First-principles data

NaYOsH6 (space group F-43m) by HLE16 → electron band mass 0.76 m₀
rhombohedral aluminum monoxycarbide (space group R-3m, #166) by SCAN+rVV10 → electron band mass 0.30 m₀
CsTiO6Br (space group P312) by DFT-PBEsol → electron band mass 0.71 m₀
tetragonal K2NaF3 (space group I4/mmm, #139) by DFT-r2SCAN → electron band mass 0.56 m₀
orthorhombic MoKCs2Br3F3 (space group Fmm2, #42) by DFT-r2SCAN (remark: doubtful) → electron band mass 1.17 m₀
rhombohedral SrBaSe2O8 (space group R-3, #148) by DFT-r2SCAN → electron band mass 0.54 m₀
tetragonal Be2SrPAs (space group I4mm, #107) by DFT-r2SCAN → electron band mass 0.57 m₀
tetragonal Li2N3Br (space group P4/mbm, #127) by mBEEF → electron band mass 0.79 m₀
rhombohedral Y2La2Ba3O9 (space group R3, #146) by r2SCAN+D3(BJ) → electron band mass 0.57 m₀
CsLiPdF6 (space group P312) by mBEEF (remark: doubtful) → electron band mass 5.10 m₀
cubic PbOsNbLi (space group F-43m, #216) by DFT-r2SCAN → electron band mass 0.42 m₀
monoclinic GaIn2AlTe2SeS (space group Cm, #8) by rVV10 → electron band mass 0.12 m₀
NaCd2GaSe3S (space group Cm) by DFT-PBEsol → electron band mass 0.13 m₀
orthorhombic BaTeI (space group Immm, #71) by DFT-PBEsol (remark: doubtful) → electron band mass 0.33 m₀
orthorhombic TaRb3Se2Po2 (space group Fmm2, #42) by DFT-r2SCAN → electron band mass 0.96 m₀
orthorhombic ZnSrBaAs2 (space group Cmc21, #36) by DFT-HSE06 → electron band mass 0.16 m₀